DFT (LDA) run on tetragonal V₃PdCu₃Mg [P4mm, No. 99] finished: density of states within about 0.2 eV of the Fermi level = 0.585 states/eV per atom
DFT (r2SCAN) run on hexagonal Sr₂Y₂CP₂ [P-6m2, No. 187] finished: density of states within about 0.2 eV of the Fermi level = 0.127 states/eV per atom
vdW-DF-cx run on B1 HfC, +3.38% shear deformation between [001] and [110] finished: density of states within about 0.2 eV of the Fermi level = 0.143 states/eV per atom, energy relative to the unstrained cell = 7.687 meV/atom, shear stress = 5.923 GPa
DFT-PBEsol run on hexagonal Ni₂AsSb [P-6m2, No. 187], at 8 gigapascals finished: density of states within about 0.2 eV of the Fermi level = 0.461 states/eV per atom, mean Fermi velocity = 6.246 10⁵ m/s
DFT (r2SCAN) run on hexagonal Ti₃Ni₃Ge₂Si [P-6, No. 174] finished: density of states within about 0.2 eV of the Fermi level = 0.564 states/eV per atom
DFT-PBEsol run on monoclinic TiNbMo₄ [P2/m, No. 10], at 1.5 gigapascals finished: density of states within about 0.2 eV of the Fermi level = 0.751 states/eV per atom
DFT (LDA) run on hexagonal VReS₄ [P-6m2, No. 187], with the lattice vectors of WReS₄ finished: density of states within about 0.2 eV of the Fermi level = 0.912 states/eV per atom, largest spin moment on one atom = 0.000 μB
DFT-PBE run on awaruite (Ni₃Fe) finished: density of states within about 0.2 eV of the Fermi level = 0.710 states/eV per atom, spin polarisation near the Fermi level = -57.89 %, largest spin moment on one atom = 2.840 μB [experiment: ordered moment = 2.97 μB (Cu3Au type, for Fe, ordered, neutron diffraction)]
DFT (r2SCAN) run on tetragonal W₂MoC₃Si₃ [I4mm, No. 107] finished: density of states within about 0.2 eV of the Fermi level = 0.368 states/eV per atom
DFT (r2SCAN) run on tetragonal RuIrSi₄ [P4/mmm, No. 123] finished: density of states within about 0.2 eV of the Fermi level = 0.541 states/eV per atom
DFT-PBEsol run on rhombohedral IrPt [R-3m, No. 166], under biaxial strain of -1.5% in the (10-10) plane finished: density of states within about 0.2 eV of the Fermi level = 1.234 states/eV per atom, mean Fermi velocity = 5.132 10⁵ m/s, energy relative to the unstrained cell = 11.46 meV/atom, mean in-plane stress, positive in tension = -8.657 GPa
PBEsol+SOC run on TiMoGe2 [P-6m2], +2.4% biaxial strain in the (0001) plane finished: density of states within about 0.2 eV of the Fermi level = 0.694 states/eV per atom, mean Fermi velocity = 3.412 10⁵ m/s
DFT (r2SCAN) run on orthorhombic Pd₂GeSi [Pmn2₁, No. 31] finished: density of states within about 0.2 eV of the Fermi level = 0.236 states/eV per atom
DFT-PBE run on cubic HfNi₅ [F-43m, No. 216], +1.5% shear deformation between [110] and [001] (remark: doubtful: the k-mesh, or the interpolation on it, may be too coarse) finished: density of states within about 0.2 eV of the Fermi level = 1.091 states/eV per atom
DFT (LDA) run on rhombohedral CoNiSi₄ [R-3m, No. 166], uniaxially strained by +1.5% along [0001], zero transverse strain finished: density of states within about 0.2 eV of the Fermi level = 0.181 states/eV per atom, energy relative to the unstrained cell = 2.909 meV/atom, uniaxial stress, positive in tension = 4.944 GPa
PBE+D2 run on rhombohedral Cu₃SbSe₄ [R3m, No. 160], at 1.5 gigapascals finished: density of states within about 0.2 eV of the Fermi level = 0.570 states/eV per atom
DFT (LDA) run on hexagonal WCrP₂I₂ [P-6m2, No. 187] finished: density of states within about 0.2 eV of the Fermi level = 0.637 states/eV per atom
DFT-PBEsol run on Pt2Co2SiSn3 [Pm], on the lattice of Pt2Co2SiGe3 finished: density of states within about 0.2 eV of the Fermi level = 0.322 states/eV per atom
DFT-PBEsol run on monoclinic NbTaS₄ [P2/m, No. 10], at 1 gigapascals finished: density of states within about 0.2 eV of the Fermi level = 0.493 states/eV per atom
PW91 run on tetragonal PbBi [P4/mmm, No. 123] finished: density of states within about 0.2 eV of the Fermi level = 0.518 states/eV per atom, mean Fermi velocity = 11.25 10⁵ m/s
DFT-PBEsol run on tetragonal TiTaO₄ [I-4m2, No. 119], at 12 gigapascals finished: density of states within about 0.2 eV of the Fermi level = 0.471 states/eV per atom
DFT-PBEsol run on C54 TiSi₂, +1.5% [100] uniaxial strain finished: density of states within about 0.2 eV of the Fermi level = 0.373 states/eV per atom
AM05 run on tetragonal ZrW₂N₃ [I4/mmm, No. 139] finished: density of states within about 0.2 eV of the Fermi level = 0.495 states/eV per atom
DFT-PBE run on zincblende TaC, +2.25% shear deformation between [001] and [110] finished: density of states within about 0.2 eV of the Fermi level = 0.369 states/eV per atom, mean Fermi velocity = 6.780 10⁵ m/s, energy relative to the unstrained cell = 1.931 meV/atom, shear stress = 1.911 GPa
DFT (r2SCAN) run on body-centered cubic Mo finished: density of states within about 0.2 eV of the Fermi level = 0.566 states/eV per atom, mean Fermi velocity = 8.266 10⁵ m/s, shear modulus (Hill average) = 125.8 GPa, Young's modulus (Hill average) = 327.2 GPa, elastic constant C11 = 491.8 GPa, elastic constant C12 = 165.0 GPa [experiment: shear modulus = 122 GPa (bcc), Young's modulus = 320 GPa (fiber), C11 = 460 GPa (bcc), C12 = 179 GPa (single crystal)]
DFT (LDA) run on TaV2W3 [Cmmm], -0.75% uniaxial strain along [100] finished: density of states within about 0.2 eV of the Fermi level = 0.763 states/eV per atom, energy relative to the unstrained cell = 0.665 meV/atom, uniaxial stress, positive in tension = -2.045 GPa
DFT-PBEsol run on HfMoS4, sheet finished: density of states within about 0.2 eV of the Fermi level = 0.602 states/eV per atom
DFT (LDA) run on TaTeSe, sheet finished: density of states within about 0.2 eV of the Fermi level = 0.910 states/eV per atom
DFT-PBE run on monoclinic Ir₂PtNiSi₄ [Pm, No. 6], under biaxial strain of -1.6% in the (100) plane finished: density of states within about 0.2 eV of the Fermi level = 0.254 states/eV per atom, mean in-plane stress, positive in tension = -5.352 GPa
DFT-PBEsol run on orthorhombic TiIrCoNi [Pmmm, No. 47] finished: density of states within about 0.2 eV of the Fermi level = 0.857 states/eV per atom, mean Fermi velocity = 2.954 10⁵ m/s, spin polarisation near the Fermi level = -2.14 %, largest spin moment on one atom = 0.727 μB
PBE+SOC run on B11 TiCu finished: density of states within about 0.2 eV of the Fermi level = 0.603 states/eV per atom, mean Fermi velocity = 3.914 10⁵ m/s
DFT (r2SCAN) run on orthorhombic LaZn₂ [Imma, No. 74], at 4 gigapascals finished: density of states within about 0.2 eV of the Fermi level = 0.643 states/eV per atom